First-principles data

ordered In0.5Ga0.5As [I-42m], Ge on the In site (site 1 of 2), site fraction 1/8 by MS0 (remark: doubtful: it includes the strain energy of another functional's geometry) -> substitution energy 1.0 eV
Sr4PtAg intermetallic [P4/mmm], neutral native Pt interstitial, 24-atom cell, μi = μi(pure element) by r2SCAN -> formation energy -2.1 eV
Ru2CuAl3 intermetallic [Pmma], (001) face, 12.6 Å slab by HSE12s (remark: doubtful: it includes the strain energy of another functional's geometry) -> surface energy 1.4 J/m2
copper tin gallium oxide (CuSn2GaO4) [C2/m], F on the O site (next to 1 Ga and 3 Sn), site fraction 1/16 by HSE06 -> calculated widest gap near the Fermi level 0.822 eV, calculated gap between filled and empty levels 0.000 eV